DFT results

Compound, Symmetry, Method, Result
Sr2BiSbO6, R-3, DFT (r2SCAN), density 6.75 g/cm³; energy above competing phases 19 meV/atom; cohesive energy 4.77 eV/atom
MnCo5Ga2, P4/mmm, DFT (r2SCAN), density 8.74 g/cm³; energy above competing phases 43 meV/atom; cohesive energy 4.22 eV/atom; states at Fermi level 0.41 per eV per atom